Simulation summary

formula & symmetry & theory & cell volume per atom [Å^3/atom] \\
\hline
AuTaSbS$_{5}$ & Pm & r2SCAN+rVV10 & 22 \\
AlSnF7 & P3121 & r2SCAN & 14 \\